Q: What does rev-vdW-DF2 give for SH on clean Cu(111) (adsorbed as the whole molecule, 1.14 per square nanometre)?
A: The shortest bond from adsorbate S to surface Cu is 2.29 Å.